Computed values

Crystal, Symmetry, System, Method, Remark, Result, measured
rhombohedral AlIr, R-3m, "neutral H interstitial (H_{i}), 32 atoms per supercell", BLYP, -, DOS within ~0.4 eV of EF 0.501 states/eV per atom, -
chalcopyrite MgSiAs2, I-42d, "(110)-oriented surface, film 6.3 angstroms in thickness", GGA-PBEsol, -, CBM depth below vacuum 4.72 eV, -
HgCdS2, P63mc, "(10-10) surface, 3.6 Å film", GGA-PBEsol, -, ionization energy 5.56 eV, -
monoclinic In3AlAs4, Cm, "(010)-oriented surface, film 4.2 angstroms in thickness", PET-MAD-S 1.6 (machine-learned potential), -, surface energy σ 0.52 J/m^2, -
tetragonal PbSi2N4, I-42d, "In-for-Pb substitution (In_{Pb}), sublattice concentration 1/4", RPBE, -, net magnetic moment of the simulation cell (spin only) 1 μB; maximum spin magnetic moment on a single atom 0.032 μB, -
rhombohedral HfZrC2, R-3m, -, GGA-PBE, -, DOS within ~0.4 eV of EF 0.155 states/eV per atom, -
C, -, "substitutional B atom (B_{C}) in a sheet, sublattice concentration 1/32", GGA-PBEsol, doubtful: the result may have an error that comes from the set-up or the analysis, maximum spin magnetic moment on a single atom 0.017 μB, -
hexagonal CoCu, P-6m2, -, GGA-PBEsol, -, E_form 0.16 eV/atom, -
LiC6, P6/mmm, -, GGA-PBEsol, -, DOS within ~0.2 eV of EF 0.167 states/eV per atom, -
rhombohedral CdHgSSe, R3m, "(11-20)-oriented surface, film 4.3 angstroms in thickness", HSE, -, calculated Eg^dir 2.378 eV, -
trigonal Co2NiSi6, P-3m1, "(11-20)-oriented surface, film 7.5 angstroms in thickness", r²SCAN, -, DOS within ~0.2 eV of EF 0.508 states/eV per atom, -
orthorhombic Ni2GaSb, Pmn21, -, GGA-PBE, -, DOS within ~0.2 eV of EF 0.312 states/eV per atom, -
orthorhombic MgGeP2, Pna21, "(010)-oriented surface, film 16.3 angstroms in thickness", r²SCAN, -, surface energy σ 0.70 J/m^2, -
M'-type YTaO4, -, "N-for-O substitution (N_{O}) (4-fold site), with 12.5% nitrogen", r²SCAN, -, lattice parameter a 5.075 angstrom; b-axis length 5.485 angstrom; lattice constant c 5.429 angstrom; d_avg (doped site to nearest atom) 1.993 angstrom; volume change per atom 1.545 %, -
monoclinic BiSbSeTe2, Cm, "neutral Bi self-interstitial (Bi_{i}), 30 atoms per supercell, pure elements as reference", MACE-MPA-0+D3(BJ) (machine-learned potential), -, energy of formation 0.97 eV, -
trigonal CSi3, P3m1, -, PBE+D3(BJ), -, DOS within ~0.2 eV of EF 0.216 states/eV per atom; avg. Fermi velocity vF 4.915 10⁵ m/s, -
hexagonal RbBa2PCl2, P-6m2, "(11-20)-oriented surface, film 6.7 angstroms in thickness", PBE0@PBE, -, calculated band gap Eg 1.70 eV, -
orthorhombic VNbO4, Cmmm, -, GGA-PBE, -, net magnetization 0.31 μB per atom, -
Fe2CoMn2, I4mm, "Cu substituting for Mn (8-fold site), 1 in 10", MACE-MPA-0 (machine-learned potential), -, ΔE_sub 0.62 eV, -
tetragonal LaScSi, I4/mmm, "(100)-oriented surface, film 6.5 angstroms in thickness", GGA-PBE, -, surface energy σ 1.17 J/m^2, -
L12 PdCu3, -, "(111)-oriented surface, film 8.6 angstroms in thickness", LDA, doubtful: it includes the strain energy of another functional's geometry, surface energy σ 1.91 J/m^2, -
MnBi2Te4, -, "neutral Te-on-Bi antisite in a sheet, 28-atom cell", GGA-PBEsol, doubtful, CBM depth below vacuum 4.64 eV, -
FeB-type TiSi, Pnma, "(100)-oriented surface, film 6.5 angstroms in thickness", GGA-PBE, -, surface energy σ 2.29 J/m^2, -
tetragonal In4SbAs2P, P-42m, -, GFN1-xTB (tight binding), -, volume 29.2 A^3/atom, -
cubic YPtCu4, F-43m, "Ni-for-Cu substitution (Ni_{Cu}), sublattice concentration 1/16", GGA-PBE, -, DOS within ~0.4 eV of EF 0.476 states/eV per atom, -
cubic TiRuTe, F-43m, "(110)-oriented surface, film 4.3 angstroms in thickness", GGA-PBEsol, -, ionization energy 3.99 eV, -
trigonal GeSi2, P3m1, "neutral missing Ge atom (v_{Ge}) (site 2 of 2), 24-atom host supercell, Ge-rich regime", MACE-MPA-0 (machine-learned potential), -, energy of formation 2.10 eV, -
trigonal In2GaSb3, P3m1, "neutral missing Ga atom (v_{Ga}), +2% biaxial strain in the (0001) plane (cubic {111}), 24-atom supercell", GGA-PBEsol, -, average nearest-neighbor outward relaxation at the defect site -0.312 angstrom; displacement d_max of the most displaced host atom 0.957 angstrom, -
monoclinic W5S6Se4, Cm, -, PET-OMAD-S+D3(BJ) (machine-learned potential), -, volume 17.5 A^3/atom, -
chalcopyrite CuGaS2, -, "(110)-oriented surface, film 11.3 angstroms in thickness", r²SCAN, -, ionization energy 5.49 eV, -
hexagonal MgMn6Ga3As3, P-6m2, -, PET-OMat-S (machine-learned potential), -, E_form -0.19 eV/atom, -
zinc-blende CuCl, F-43m, -, r²SCAN, -, lattice parameter a 5.358 angstrom, a = 5.42 Å (ZnS type)